First-principles data

| Compound | Symmetry | Case | Method | Ionization energy [eV] |
|---|---|---|---|---|
| LaMnTeO6 | C2/c | (001) surface, ending in half a plane of La over O, from the bulk band edges | r2SCAN+U | 3.3 |
| Zn2Si2AsP3 (11-1) surface | C2 | outermost layer ZnP, subsurface SiP, from the bulk band edges | r2SCAN | 5.5 |
| BaCaGaF7 (010) surface | P2/c | outermost layer half a layer of F, subsurface 2 F, from the bulk band edges | HSE06 | 10.2 |
| manganese fluosilicate (MnSiF6) | R-3 | (10-14) slab, outermost layer F, subsurface F and MnSiF2, from the bulk band edges | r2SCAN+U | 8.5 |